Q: What does HSE give for a Si dangling bond (backed by three O) near the interface of SiO2 on Si0.75Ge0.25(001) strained to Si (3.6 Å into the amorphous SiO2 from interface 2, total charge 0, reaction: Si-H + HCl → Si-Cl + H2) (remark: one path at one site in one model; not checked against measurements)?
A: The E(initial) w.r.t. isolated passivated site (q = 0) + gas-phase HCl is 0.11 eV, the transition state (TS) energy with the non-interacting neutral passivated defect and HCl gas molecule as the reference is 1.78 eV, the product-state energy referenced to the isolated neutral passivated defect and gaseous HCl is -0.28 eV and the reaction energy ΔEr with non-interacting reactants and non-interacting products is -0.67 eV.